DFT results

We ran optB88-vdW//rev-vdW-DF2 on MoBr4* → MoBr3* + Br* on Si-terminated tetragonal MoSi2(112) with 6.5 Br/nm² preadsorbed (1.24 nm² cell) (remark: the same calculation in rev-vdW-DF2 missed its lab check on clean surfaces' barriers; the surface itself rearranges; the layer has a lower arrangement that the search missed; the saddle has no imaginary mode on a rigid slab; the layer rearranges into a higher form than its reference, and a lower one may exist; getting through the layer probably has a higher barrier) and found that its activation energy from the adsorbed reactant is 1.77 eV.
When the reaction IrCp(CO)2* → IrCp(CO)* + CO* on Ir(211) precovered with 1.6 (Cp) per nm² (1.82 nm² cell) is calculated with optB88-vdW//rev-vdW-DF2 (remark: the same calculation in rev-vdW-DF2 missed its lab check on clean surfaces' barriers), the activation energy from the adsorbed reactant is 0.03 eV, the transition-state level on the energy profile, with the gas-phase reactant as zero is -4.57 eV and the ΔE_a,app (covered − clean), with gas-phase reference states is 0.09 eV.
We ran rev-vdW-DF2 on the decomposition of surface-bound HCOOH to surface-bound HCOO and H on Ru(0001) with 2.9 coadsorbed CH2CHCH2 per nm² (1.02 nm² cell) (remark: this method missed its lab check on clean surfaces' barriers) and found that its activation energy from the adsorbed reactant is 0.10 eV, its E_a of the reverse step, with the products adsorbed apart as the reference is 1.36 eV and its ΔE_a,app (covered − clean), with gas-phase reference states is -0.17 eV.
When RhF6* → RhF5* + F* on Al/Rh-terminated RhAl(110) with 4.0 preadsorbed C2H5 per nm² (1.01 nm² cell) is calculated with RPBE//rev-vdW-DF2 (remark: the layer rearranges into a higher form than its reference, and a lower one may exist; an adsorbed state may be short-lived; it may split as it lands; the top lies below the separated reactants or products), the activation energy from the adsorbed reactant is -0.06 eV.
When the surface reaction SiH2Cl2* → SiH2Cl* + Cl* over NiSi(111) (Ni/Si termination) at an iPr-dad coverage of 0.6 per nm² (1.54 nm² cell, iPr-dad: 1,4-diisopropyl-1,4-diazabutadiene) is calculated with rev-vdW-DF2 (remark: this method missed its lab check on clean surfaces' barriers; the path may rise further; only an estimate, as no saddle converged), the activation energy from the adsorbed reactant is 0.19 eV, the E_a of the reverse step, with the products adsorbed apart as the reference is 1.59 eV and the transition-state level on the energy profile, with the gas-phase reactant as zero is -0.29 eV.
We ran RPBE//rev-vdW-DF2 on H2(ad) → 2 H(ad) on Rh(211) (EtCp precoverage: 2.2 nm⁻²) (1.78 nm² cell) (remark: it may split as it lands; the layer rearranges into a higher form than its reference, and a lower one may exist; the search may have missed a lower arrangement of the layer) and found that its activation energy from the adsorbed reactant is 0.23 eV.
When SiH2OC(CH3)(CHC(CH3)(O))* → SiHOC(CH3)(CHC(CH3)(O))* + H* on Pt(111) is calculated with r2SCAN+rVV10//rev-vdW-DF2 (remark: the same calculation in rev-vdW-DF2 missed its lab check; the saddle is mainly another motion than the bond's breaking), the activation energy from the adsorbed reactant is 0.07 eV.
We ran RPBE//rev-vdW-DF2 on the reaction Al(C2H5)(acac)* → Al(acac)* + C2H5* on Al/Cu-terminated θ-CuAl2(101) (acac: acetylacetonate) and found that its activation energy from the adsorbed reactant is 0.90 eV.
When the decomposition of chemisorbed or physisorbed Si3H8 to surface-bound SiH3SiH2SiH2 and H on Si/Ti-terminated Ti5Si3(0001) is calculated with RPBE//rev-vdW-DF2 (remark: the program warned about an electronic state; it probably has a faster way to split), the activation energy from the adsorbed reactant is 0.47 eV and the transition-state level on the energy profile, with the gas-phase reactant as zero is -1.00 eV.
We ran rev-vdW-DF2 on the reaction Al(CH2CHCH2)(C2H5)* → Al(CH2CHCH2)* + C2H5* on Al-terminated NiAl(100) (remark: this method missed its lab check; the barrier may be far too high, as the path may not begin at the reactant's lowest pose) and found that its activation energy from the adsorbed reactant is 0.99 eV.
When the reaction MoH2(EtCp)2* → MoH2(cyclo[C(CHCH3)CHCHCHCH])(EtCp)* + H* on Mo(110) is calculated with rev-vdW-DF2 (remark: this method missed its lab check; an adsorbate's ring lies on the surface, and has nearly left its metal; it probably has a faster way to split), the activation energy from the adsorbed reactant is 0.30 eV.
We ran RPBE//rev-vdW-DF2 on the reaction Hf(N(CH3)2)2(NH3)(Cp)* → Hf(N(CH3)2)2(NH2)(Cp)* + H* on Hf/N-terminated HfN(100) (remark: the barrier may be too low, as DFT didn't follow the whole path) and found that its activation energy from the adsorbed reactant is 0.83 eV.
When the reaction Co(CH3N(CH3)CH2CHN(CH3)CH3)* → Co* + CH3N(CH3)CH2CHN(CH3)CH3* on Co/Si-terminated CoSi2(110) is calculated with r2SCAN+rVV10//rev-vdW-DF2 (remark: the same calculation in rev-vdW-DF2 missed its lab check), the activation energy from the adsorbed reactant is 0.41 eV.
When the SiHCl3* → SiHCl2* + Cl* step on Si-terminated t-WSi2(112) at a N(CH3)2 precoverage of 4.0 nm⁻² (1.24 nm² cell) is calculated with optB88-vdW//rev-vdW-DF2 (remark: the same calculation in rev-vdW-DF2 missed its lab check on clean surfaces' barriers; the barrier may be too low, as DFT didn't follow the whole path), the activation energy from the adsorbed reactant is 0.99 eV, the E_a of the reverse step, with the products adsorbed apart as the reference is 1.70 eV and the transition-state level on the energy profile, with the gas-phase reactant as zero is 0.47 eV.
When the reaction cyclo[C(CHC)CHCHCHCH]* → cyclo[C(CHC)CCHCHCH]* + H* on Al-terminated Ni2Al3(10-11) is calculated with optB88-vdW//rev-vdW-DF2 (remark: the same calculation in rev-vdW-DF2 missed its lab check), the activation energy from the adsorbed reactant is 1.38 eV.
When the reaction Si(CH3)2(N(C(CH3)(NCH3))(CH3))* → Me-amd* + Si(CH3)2* on Co(0001) (Me-amd: N,N'-dimethylacetamidinate) is calculated with RPBE//rev-vdW-DF2, the activation energy from the adsorbed reactant is 0.35 eV.
When the reaction Ti(N(CH3)2)Cl* → Ti(N(CH3)2)* + Cl* on Si/Ti-terminated C54-TiSi2(131) (axes a < b < c) is calculated with optB88-vdW//rev-vdW-DF2 (remark: the same calculation in rev-vdW-DF2 missed its lab check; the saddle has no imaginary mode on a rigid slab), the activation energy from the adsorbed reactant is 1.31 eV.
When the reaction Si3H8* → SiH3SiH2* + SiH3* on Si-terminated PtSi(011) (axes b < a < c) precovered with 5.1 F per nm² (1.58 nm² cell) is calculated with optB88-vdW//rev-vdW-DF2 (remark: the same calculation in rev-vdW-DF2 missed its lab check on clean surfaces' barriers; it may split as it lands; the barrier may be too high, as the path starts above the reactants' lowest state; the surface itself rearranges; the layer rearranges into a higher form than its reference, and a lower one may exist), the activation energy from the adsorbed reactant is 3.34 eV.
When CH3CH2CH2(ads) → CH3CH2CH(ads) + H(ads) on Al/Cu-terminated η2-CuAl(001) in the b < c < a axis setting is calculated with optB88-vdW//rev-vdW-DF2 (remark: the same calculation in rev-vdW-DF2 missed its lab check; the barrier may be too low, as DFT didn't follow the whole path), the activation energy from the adsorbed reactant is 1.89 eV.
We ran optB88-vdW//rev-vdW-DF2 on SiH2Br* → SiHBr* + H* on the Si-terminated Mo5Si3(110) surface (remark: the same calculation in rev-vdW-DF2 missed its lab check) and found that its activation energy from the adsorbed reactant is 0.76 eV.
We ran optB88-vdW//rev-vdW-DF2 on the surface reaction AlH(CH3)2(ads) → Al(CH3)2(ads) + H(ads) on Al/Sc-terminated Al3Sc(111) initially covered with 8.6 Cl adatoms per nm² (1.16 nm² cell) (remark: the same calculation in rev-vdW-DF2 missed its lab check on clean surfaces' barriers; the saddle has no imaginary mode on a rigid slab; the layer rearranges into a higher form than its reference, and a lower one may exist) and found that its activation energy from the adsorbed reactant is 0.06 eV.
When the splitting of surface-bound MoO2Cl2 into adsorbed MoOCl2 and one oxygen adatom on the silicon-terminated (110) face of Mo3Si precovered with 14.8 hydrogen atoms per square nanometer (1.35 nm² cell) is calculated with r2SCAN+rVV10//rev-vdW-DF2 (remark: the same calculation in rev-vdW-DF2 missed its lab check on clean surfaces' barriers; the layer rearranges into a higher form than its reference, and a lower one may exist; an adsorbed state may be short-lived; a lower path, on which other bonds change too, may exist), the activation energy from the adsorbed reactant is 0.99 eV.
We ran optB88-vdW//rev-vdW-DF2 on the reaction Si2Cl6* → 2 SiCl3* on Si-terminated NbSi2(10-12) precovered with 13.7 Si per nm² (1.53 nm² cell) (remark: the same calculation in rev-vdW-DF2 missed its lab check on clean surfaces' barriers; the layer has a lower arrangement that the search missed; DFT didn't follow the whole path) and found that its activation energy from the adsorbed reactant is 0.58 eV and its transition-state level on the energy profile, with the gas-phase reactant as zero is -0.21 eV.
When the Al(CH3)2ClF* fragmentation step giving Al(CH3)ClF* + CH3* on a RuAl(110) slab with an Al/Ru mixed termination is calculated with RPBE//rev-vdW-DF2 (remark: an adsorbate has partly split; the barrier may be too low, as DFT didn't follow the whole path), the activation energy from the adsorbed reactant is 0.14 eV.